{"compound": "C15H5BBr6F2N2", "space_group": "C2/c", "method": "r2SCAN+rVV10", "Bader volume averaged over C sites [Å3]": 10.0, "Bader volume averaged over H sites [Å3]": 7.2, "Bader volume averaged over B sites [Å3]": 1.2, "Bader volume averaged over N sites [Å3]": 11.8, "Bader volume averaged over Br sites [Å3]": 36.3, "Bader volume averaged over F sites [Å3]": 14.9}
{"compound": "Sc3TaFe8", "space_group": "R3m", "method": "DFT (r2SCAN)", "Bader volume averaged over Sc sites [Å3]": 10.8, "Bader volume averaged over Ta sites [Å3]": 17.5, "Bader volume averaged over Fe sites [Å3]": 15.1}
{"compound": "HfV4B2", "space_group": "Cmmm", "method": "DFT (r2SCAN)", "Bader volume averaged over Hf sites [Å3]": 12.5, "Bader volume averaged over V sites [Å3]": 11.9, "Bader volume averaged over B sites [Å3]": 11.8}
{"compound": "ScCo3Si2", "space_group": "C2/m", "method": "DFT (r2SCAN)", "Bader volume averaged over Sc sites [Å3]": 10.4, "Bader volume averaged over Co sites [Å3]": 13.2, "Bader volume averaged over Si sites [Å3]": 13.5}
{"compound": "NdRh2P2", "space_group": "P4/nmm", "method": "DFT (r2SCAN)", "Bader volume averaged over Nd sites [Å3]": 17.9, "Bader volume averaged over Rh sites [Å3]": 16.7, "Bader volume averaged over P sites [Å3]": 15.6}
{"compound": "Al2CrS4", "space_group": "Imma", "method": "DFT (r2SCAN)", "Bader volume averaged over Al sites [Å3]": 5.2, "Bader volume averaged over Cr sites [Å3]": 10.7, "Bader volume averaged over S sites [Å3]": 26.6}
{"compound": "Sc2Fe3Sn", "space_group": "P63/mmc", "method": "DFT (r2SCAN)", "Bader volume averaged over Sc sites [Å3]": 11.7, "Bader volume averaged over Fe sites [Å3]": 17.2, "Bader volume averaged over Sn sites [Å3]": 23.9}
{"compound": "La4PSe3", "space_group": "Cmmm", "method": "r2SCAN+rVV10", "Bader volume averaged over La sites [Å3]": 23.2, "Bader volume averaged over P sites [Å3]": 32.0, "Bader volume averaged over Se sites [Å3]": 33.1}
{"compound": "C19H18N2O", "space_group": "Cc", "method": "r2SCAN+rVV10", "Bader volume averaged over C sites [Å3]": 10.5, "Bader volume averaged over H sites [Å3]": 6.1, "Bader volume averaged over O sites [Å3]": 16.5, "Bader volume averaged over N sites [Å3]": 12.9}
{"compound": "BaAg3Zn", "space_group": "P63/mmc", "method": "DFT (r2SCAN)", "Bader volume averaged over Ba sites [Å3]": 26.1, "Bader volume averaged over Ag sites [Å3]": 25.3, "Bader volume averaged over Zn sites [Å3]": 16.4}
{"compound": "Hf3ZrCN3", "space_group": "Pm-3m", "method": "DFT (r2SCAN)", "Bader volume averaged over Hf sites [Å3]": 11.1, "Bader volume averaged over Zr sites [Å3]": 11.3, "Bader volume averaged over C sites [Å3]": 13.8, "Bader volume averaged over N sites [Å3]": 12.3}
{"compound": "Ni15CuZn4", "space_group": "P4/mmm", "method": "DFT (r2SCAN)", "Bader volume averaged over Ni sites [Å3]": 11.1, "Bader volume averaged over Cu sites [Å3]": 10.5, "Bader volume averaged over Zn sites [Å3]": 10.4}
{"compound": "Ca2Ag3Zn", "space_group": "Fmmm", "method": "DFT (r2SCAN)", "Bader volume averaged over Ca sites [Å3]": 14.8, "Bader volume averaged over Ag sites [Å3]": 28.5, "Bader volume averaged over Zn sites [Å3]": 22.8}
{"compound": "Pd3Cu2Au8", "space_group": "P2/m", "method": "DFT (r2SCAN)", "Bader volume averaged over Pd sites [Å3]": 15.3, "Bader volume averaged over Cu sites [Å3]": 10.8, "Bader volume averaged over Au sites [Å3]": 18.2}
{"compound": "BeCr2Se4", "space_group": "Fd-3m", "method": "DFT (r2SCAN)", "Bader volume averaged over Be sites [Å3]": 2.6, "Bader volume averaged over Cr sites [Å3]": 10.4, "Bader volume averaged over Se sites [Å3]": 27.7}
{"compound": "Mg2Ni7P4", "space_group": "Pmn21", "method": "DFT (r2SCAN)", "Bader volume averaged over Mg sites [Å3]": 5.7, "Bader volume averaged over Ni sites [Å3]": 11.9, "Bader volume averaged over P sites [Å3]": 16.5}